First-principles data

Formula  Symmetry  Case  Theory  Remark  Result
aqueous cleavage of the Si-N bond of SiCl(OH)2-NHSiH3 (a cluster model of nitride with leftover Cl) by two HF  -  1 M pre-complexed etchant, +3 explicit H2O, associative route  LC-ωPBE-D3(BJ)/SMD//B3LYP-D4  this method missed its lab check; ωB97M-V's Si-N barriers are far below those from measured etch rates  Gibbs energy barrier at 25 °C (largest rise from the reactants or any minimum reached first) 53.5 kJ/mol; log10 of the Eyring rate per bond in s⁻¹ (25 °C, 1 mol/L of preassociated etchant) 3.4
cubic RhAl  Pm-3m  vanadium substituting for Al, chemical potentials bounded by the elemental phases or spontaneous vacancy formation, competing compounds not considered  optB86b-vdW on r2SCAN geometries  not checked against measurements  solution energy (Rh-rich, V from bulk V) -0.11 eV; solution energy (Al-rich, V from bulk V) 1.62 eV
fluorinated (-111) facet of m-ZrO2 carrying 18.0 F per square nanometre  -  reaction Zr(NH3)2* + 4 F* → Zr vacancy + ZrF4(NH3)2(g) at a top Zr atom (originally bonded to 6 F; already out on the surface, 6.4 Å from its lattice site), 1.33 nm² supercell with the surface rebuilt  r2SCAN+rVV10  not checked against measurements; the last uptake includes an O atom's return to its site; the surface has many rebuilt forms, and lower ones may exist; the surface is metastable, as it has a lower form  desorption energy of the etch product 3.64 eV
Ga-Zn-O in the amorphous phase (Ga:Zn at. ratio 1:1)  -  O atom (bonded to 2 Ga and 2 Zn; 2.79 Å from the defect) at an O vacancy holding two H (charge 0; as two H on metals; the missing O was bonded to 2 Ga and 1 Zn; nearest metals Ga at 1.8 Å, Ga at 2.1 Å, Zn at 2.1 Å, Ga at 3.5 Å and Zn at 3.7 Å)  LAK on r2SCAN geometries  such values missed their lab check; a learned potential made the glass  quadrupole coupling C_Q of ¹⁷O -4.20 MHz